r2SCAN shifted to the HSE06 gap gives tetragonal BiLaO2Cl2 (P4mm) a refractive index at long wavelengths of 2.17, an electronic permittivity of 4.69, a refractive index at 589 nm of 2.23, a birefringence at long wavelengths of 0.081, a birefringence at 589 nm of 0.087 and a Abbe number of 25.
r2SCAN gives tetragonal Rh3V2Mg (P4/mmm) a mean Bader basin volume (Mg) of 5.3 Å³, a mean Bader basin volume (V) of 9.6 Å³ and a mean Bader basin volume (Rh) of 20.0 Å³.
r2SCAN predicts that hexagonal In3Ta3O12B2 (P-62m) has a volume of 13.4 Å³ per atom.
r2SCAN+U gives tetragonal CoPbNa2O4 (I-4) a site moments (Co) of 2.49 μB and a site moments (O) of 0.05 μB.
r2SCAN+U+rVV10 predicts that rhombohedral CoNa3K3Br8 (R-3m) has a quadrupole coupling size (Na) of 0.868 MHz, a highest NQR line (Na) of 0.446 MHz, a field gradient Vzz (Co) of 7.21 ×10²¹ V/m², a field gradient's asymmetry (Co) of 0.00, a quadrupole coupling size (Co) of 73.2 MHz and a highest NQR line (Co) of 15.7 MHz.
r2SCAN+U shifted to the HSE06 gap predicts that monoclinic FeN2H6PO4 (P21/c) has a refractive index at long wavelengths of 1.70, an electronic permittivity of 2.90, a refractive index at 589 nm of 1.74, a birefringence at long wavelengths of 0.038, a birefringence at 589 nm of 0.052 and a Abbe number of 25.
HSE06 gives monoclinic NpNa2GeTe4 (P2/m) a theoretical least direct gap of 0.76 eV.
r2SCAN predicts that monoclinic Ru5Cr2 (C2/c) has a formation energy of 0.07 eV per atom.